First-principles data

crystal, case, functional, rise of the SiF (at 6.87 fs) [Å], rise of the SiF (at 14.23 fs) [Å], rise of the SiF (at 24.31 fs) [Å], rise of the SiF (at 37.81 fs) [Å], rise of the SiF (at 52.81 fs) [Å], rise of the SiF (at 72.31 fs) [Å]
"initially bare β-Si3N4(10-10), then modified (added HF: 0.8 per nm²)", "recoil ejection of SiF from the surface, T = 0 K, supercell area 1.32 nm², one trajectory following a 15.37 eV outward normal recoil of the whole SiF species, with its Si atom 1.58 Å deeper than the topmost atom and 3 Si–N bonds to the surface", r²SCAN molecular dynamics, 0.53, 1.01, 1.51, 2.03, 2.51, 3.00